r2SCAN ΔSCF on r2SCAN+rVV10 geometries predicts that a surface Ni atom (bonded to 4 Si, and to Ga of the adsorbate; 0.1 Å above the adsorbate-free surface's top heavy atom) beside reacted GaEt3 (split into C2H5Ga (on Ni) and 2 × C2H5 (on Si)) on clean NiSi(010) slab (Miller indices referred to the Pnma cell with b shortest) (0.89 nm⁻² coverage) (remark: its lab check passed, but had no case like this; the thin slab distorts; the surface is metastable, as it has a lower form; other products may be lower) has a ΔBE(Ni 2p3/2) vs. the substrate peak of -0.42 eV, an initial-state contribution to the substrate-referenced nickel 2p3/2 binding-energy shift of -0.45 eV and a Ni 2p3/2 core-level shift from the substrate line (final-state part only) of 0.03 eV.